First-principles data

InGa2N2As (Cm) by HSE12 -> ΔE_mix vs. Imm2 In3N2As and Imm2 Ga3N2As -0.056 meV/atom